Within hybrid DFT (HSE06), BaGe2O5 (barium digermanate) [C2/c, No. 15] is found to have a formation energy of -2.03 eV per atom.

In2Al2PSbAs2 [Pm, No. 6] was studied in PET-OMat-S (machine-learned potential), where its formation energy equals -0.28 eV per atom.